Calculated properties

Compound & Case & Functional & Remark & Segregation energy of Dy from the film's middle, negative if favorable [eV per Dy] \\
\hline
slab model of the tetragonal Hf₀.₅Zr₀.₅O₂ (101) surface (P42/nmc, free-standing, 6 cation layers) & (hkl) relative to a 3.6 Å × 3.6 Å × 5.2 Å cell, planes alternately Hf and Zr, adsorbate-free, 2 Dy on Hf sites with 1 V_O per 45 Å² cell, dopants in the first cation layer & r2SCAN+rVV10 & this method missed its lab check; the doped film is only metastable; the doped film is only metastable with the dopants in the middle; includes a rearrangement of a face with the dopants in the middle & -0.633 \\